First-principles data

InAlSb2 (space group I-42d) by r²SCAN+rVV10 -> bulk modulus K 52 GPa